Compound & Symmetry & System & Theory & Remark & Gallium-69 contact hyperfine constant [MHz] & Anisotropic part (A∥ − a_iso)/2 of the ⁶⁹Ga hyperfine interaction [MHz] \\
\hline
beta-Ga2O3 & C2/m & Li on Ga's site next to a vacancy of O, charge +1, spin 1/2, on the Ga site with 4 O at a mean 1.84 Å and the O site with 3 Ga at a mean 1.91 Å, about C1 symmetry, nucleus: Ga with 4 O at 1.83 to 1.86 Å, 3.34 Å from the atom with the most spin & DD-PBE0 on HSE06 geometries & the isotropic part lacks core polarization & -15.9 & 0.46 \\
wurtzite gallium nitride & - & Fe(Ga)-S(N) pair, charge 0, spin 2, about Cs symmetry, nucleus: Ga with 4 N at 1.95 to 1.96 Å, 4.76 Å from the atom with the most spin & r²SCAN on HSE06 geometries & the isotropic part lacks core polarization; in a test radical the isotropic part was over 25% off the all-electron value & 12.8 & 0.92 \\